Calculated properties

1. Cl substituting for Al at the coincidence interface of RuAl(110) with N-terminated TiN(111), most stable site, one solute atom per 1.64 nm², matched at 13:21 surface cells, rotated by 11.3°, TiN strained by 1.7% and -1.2%: r2SCAN (remark: an idealized interface, with no sites tried inside the TiN) shortest Cl-Ru distance from the solute 2.23 Å, shortest Cl-N distance from the solute 2.49 Å, shortest Cl-Al distance from the solute 2.66 Å, Q_Bader(Cl solute) -0.53 e, Voronoi volume of the Cl solute 12.3 Å^3
2. chlorine at the coincidence interface joining Ru(0001) to β-Si₃N₄(0001), most stable site, one solute atom per 1.58 nm², matched at 25:3 surface cells, rotated by 30°, Si3N4 strained by 2.6% and 2.6%: r2SCAN (remark: an idealized interface, with no sites tried inside the Si3N4) shortest Cl-Ru distance from the solute 2.31 Å, shortest Cl-N distance from the solute 2.72 Å, shortest Cl-Si distance from the solute 2.77 Å, Q_Bader(Cl solute) -0.49 e, Voronoi volume of the Cl solute 17.8 Å^3
3. Cl substituting for Al at the Σ3 (112)[1-10] symmetric tilt grain boundary in CsCl-type RuAl, most stable site, one solute atom per 0.87 nm²: r2SCAN (remark: the host has moments that may be an artifact) shortest Cl-Ru distance from the solute 2.32 Å, shortest Cl-Al distance from the solute 2.81 Å, Q_Bader(Cl solute) -0.57 e, Voronoi volume of the Cl solute 13.5 Å^3